DFT results

We ran DFT (r2SCAN) on Al2HfN3 (P-3m1, No. 164) and found that its formation energy per atom is -1.43 eV per atom.

We ran r2SCAN+rVV10 on BiFO6P2 (P21/c, No. 14) and found that its formation energy per atom is -2.27 eV per atom.

We ran r2SCAN+rVV10 on C3N5Y (P21/m, No. 11) and found that its formation energy per atom is -0.52 eV per atom.

When AgMg4Sb3 (R3m, No. 160) is calculated with r2SCAN+rVV10, the formation energy per atom is -0.37 eV per atom.

We ran DFT (r2SCAN) on BCo2MnRu2 (P63/mmc, No. 194) and found that its formation energy per atom is 0.11 eV per atom.

When Be2SiON2 (Cmc21) is calculated with DFT (r2SCAN), the formation energy per atom is -1.90 eV per atom.

We ran r2SCAN+rVV10 on Li2Ca5As2S3 (R-3m) and found that its formation energy per atom is -1.82 eV per atom.

When BeCd4Li2Se6 (I-4, No. 82) is calculated with HSEsol, the formation energy per atom is -0.81 eV per atom.

We ran r2SCAN+rVV10 on CdMgSb2 (P42/mmc, No. 131) and found that its formation energy per atom is -0.08 eV per atom.

We ran DFT (r2SCAN) on Al2H12K3Na2Rb (P4/nmm, No. 129) and found that its formation energy per atom is -0.34 eV per atom.

We ran DFT (r2SCAN) on Ba3FNb4O14Ru (P4bm, No. 100) and found that its formation energy per atom is -2.92 eV per atom.

We ran DFT (r2SCAN) on K2Sr3Si8 (P1) (no spin) and found that its formation energy per atom is -0.24 eV per atom.

When Ta6ReAu (Pm-3) is calculated with DFT (r2SCAN), the formation energy per atom is -0.19 eV per atom.

We ran r2SCAN+rVV10 on SbTe4Ti (P2/c, No. 13) and found that its formation energy per atom is -0.41 eV per atom.

When Au2WSiTe5 (P-4m2) is calculated with r2SCAN+rVV10, the formation energy per atom is 0.23 eV per atom.

We ran r2SCANh on SrO2 (P1) and found that its formation energy per atom is -1.83 eV per atom. In experiments on SrO2 (tetragonal, I4/mmm), the formation enthalpy is -633.5 kJ/mol (298 K).